We ran optB86b-vdW on a two-dimensional (2D) nanosheet of AgBrCl [Cm] (3 layers) and found that its density of states within about 0.2 eV of the Fermi level is 0.783 states/eV per atom. When the Na3LiWO5(110) surface [P-1] (8.7 Å film) is calculated with DFT-HSE06, the mean distance to the nearest neighbour is 2.001 Å, the distance between the film's outermost nuclei is 7.079 Å and the shortest distance between two atoms is 1.804 Å. We ran GW (G₀W₀@r²SCAN) on MgZn3W4N8 [C2/m] and found that its calculated band gap is 0.90 eV. We ran EAM (force field) on the PtPd5(100) surface [C2/m] (4.5 Å film) and found that its surface energy is 1.64 J/m2. We ran r²SCAN-L on a neutral C vacancy defect (Vac_{C}) (site 7 of 7) in Ta4Nb2TiC7 [Cm] (42-atom cell, from the pure elements) (remark: doubtful: it includes the strain energy of another functional's geometry) and found that its formation energy is 0.68 eV. We ran MACE-MPA-0 (machine-learned potential) on Na6TeSeH2 [Fm-3m] and found that its shear modulus (Hill average) is 19.06 GPa, its Young's modulus (Hill average) is 45.09 GPa, its highest zone-centre vibration of the computed cell is 762.5 cm⁻¹, its energy of mixing from Na3TeH and Na3SeH in the Pm-3m structure is 10.01 meV/atom, its Poisson's ratio (Hill average) is 0.183 and its longitudinal speed of sound in a polycrystal is 4.155 km/s. We ran DFT-PBEsol on the Sr3Al2Ge2(010) surface [Immm] (12.0 Å film) and found that its work function is 3.35 eV. When 12R-Ba4ZrRu3O12 is calculated with DFT-PBEsol, the calculated band gap is 0.00 eV. We ran HISS on a sheet of beta-TeI [C2/m] (2 layers) and found that its ionization energy is 6.68 eV. When Ba2MgSeO6 [Fm-3m] is calculated with SOGGA, the mean electron effective mass is 0.30 m_e. We ran DFT-HSE06 on vacancy-ordered double perovskite Cs2HfBr6 [Fm-3m] and found that its volume is 38.4 Å³/atom. We ran DFT-PBEsol on Si substituting for C in CsAgC2 [P42/mmc] (1 in 16) and found that its substitution energy is 1.60 eV. When Mg substituting for Ta (6-fold site) in Ta4AlC3 [P63/mmc] (4.17% Mg) is calculated with DFT-r2SCAN, the lattice constant a is 3.118 Å, the lattice constant c is 24.20 Å, the mean distance from the doped site to its 6 nearest neighbours is 2.248 Å and the change in volume per atom is -0.231 %. We ran DFT-PBEsol on the CrB-type NdPt(100) surface (5.8 Å film) and found that its net magnetic moment is 1.74 μB/atom. We ran r²SCAN+SOC on TaRh2 [Pnma] (remark: doubtful: it includes the strain energy of another functional's geometry) and found that its formation energy is -0.62 eV/atom. We ran DFT-PBEsol on Si substituting for Fe in B2 CoFe [Pm-3m] (1 in 16) and found that its density of states within about 0.4 eV of the Fermi level is 0.880 states/eV per atom, its spin polarisation near the Fermi level is -61.27 %, its net spin moment of the cell is 67.21 μB and its largest spin moment on one atom is 2.733 μB. When the Ba2Ag(100) surface [I4/mmm] (12.2 Å film) is calculated with DFT-r2SCAN, the mean distance to the nearest neighbour is 3.434 Å, the distance between the film's outermost nuclei is 10.36 Å and the shortest distance between two atoms is 3.370 Å. When the Na4AgCl5(11-20) surface [R-3m] (7.9 Å film) is calculated with DFT-r2SCAN, the electron affinity is 2.17 eV. When the Ag3In(100) surface [I4/mmm] (8.3 Å film) is calculated with DFT-PBEsol, the surface energy is 1.02 J/m2. We ran HISS on Bi substituting for Ir in IrGe4 [P3121] (1 in 6) and found that its density of states within about 0.4 eV of the Fermi level is 0.227 states/eV per atom. When the Ti2MoPd(110) surface [Fm-3m] (11.0 Å film) is calculated with DFT (LDA), the density of states within about 0.2 eV of the Fermi level is 0.782 states/eV per atom. We ran DFT-PBEsol on UCuAs2 [P4/nmm] and found that its density of states within about 0.4 eV of the Fermi level is 1.532 states/eV per atom, its spin polarisation near the Fermi level is 74.71 % and its largest spin moment on one atom is 1.870 μB. When Fe9PtPd2 [P-3m1] is calculated with DFT-PBEsol, the lowest optical phonon at the zone centre (negative if imaginary) is 67.92 cm⁻¹. When HfTi2Ni2Si3 [Pm] is calculated with DFT-r2SCAN, the lattice constant a is 4.683 Å, the lattice constant b is 3.699 Å and the lattice constant c is 6.725 Å. We ran MACE-MPA-0 (machine-learned potential) on ErPdAsP [P4/nmm] and found that its volume is 18.6 Å³/atom. We ran DFT-r2SCAN on a neutral Ta vacancy defect (Vac_{Ta}) (site 5 of 5) in Ta5WCN5 [Pm] (24-atom cell) and found that its mean outward shift of the defect site's first shell of neighbours is 0.109 Å and its largest shift of a host atom is 0.158 Å. When LaAgInGa [F-43m] is calculated with DFT (LDA) (remark: doubtful: it includes the strain energy of another functional's geometry), the formation energy is -0.40 eV/atom. We ran MGGAC on the (110) surface of Ca3Mg2Ag [P4/mmm] (10.5 Å film) and found that its work function is 2.96 eV. We ran DFT-PBEsol on a two-dimensional (2D) nanosheet of ordered WSe1.5Te0.5 (remark: doubtful) and found that its electron affinity is 4.93 eV. We ran HSE06+D3(BJ) on a neutral In vacancy defect (Vac_{In}) (site 4 of 4) in ordered In0.5Ga0.5S0.375Se0.625 [P3m1] (48-atom cell, from the pure elements) (remark: doubtful: it includes the strain energy of another functional's geometry) and found that its formation energy is 3.48 eV. When the Na2CrF4(010) surface [P2_1/c] (18.7 Å film) is calculated with DFT-HSE06, the calculated band gap is 3.25 eV. When a neutral Sb-on-P antisite (Sb_{P}) (site 4 of 4) in ordered GaP0.8Sb0.2 [Cm] (30-atom cell, from the pure elements) is calculated with DFT (LDA) (remark: doubtful: it includes the strain energy of another functional's geometry), the formation energy is 0.53 eV.